The (010) face of ordered ZnS0.5Se0.25Te0.25 in Cm, no. 8 (t_film = 4.0 Å) was studied in LDA, where its computed E_gap equals 2.61 eV.